HSEsol gives Ir₄Bi₃SbSe₄ [R3] a calculated band gap of 1.27 eV.

r²SCAN predicts that a Pd dopant on an Ag site (7-fold site) in FeAg₃F₇ [Cm] (1 in 9) has a density of states within about 0.4 eV of the Fermi energy of 0.298 states/eV per atom, a spin polarization around the Fermi energy of 49.21 %, a net magnetic moment of the simulation cell (spin only) of 11 μ_B and a highest spin moment of any atom of 4.108 μ_B.